| Crystal | Symmetry | Case | Method | Remark | Substitutional energy [eV] |
|---|---|---|---|---|---|
| Sc$_{4}$InN$_{5}$ | I4/m | Mn$_{Sc}$, 1 in 12 | GGA-PBE | - | 4.21 |
| CoNi$_{3}$Si$_{8}$ | P4/mmm | Mn$_{Ni}$ (site 2 of 2), 1 in 12 | r2SCAN+rVV10 | doubtful: it includes the strain energy of another functional's geometry | 0.31 |
| In$_{2}$Al$_{2}$AsSb$_{3}$ | Pm | Te$_{As}$ (site 1 of 2), 1 in 4 | GGA-PBEsol | doubtful: it includes the strain energy of another functional's geometry | 0.45 |
| PbSb2Te4 | - | Ag substituting for Pb in a sheet, 1 in 4 | GGA-PBEsol | - | 1.08 |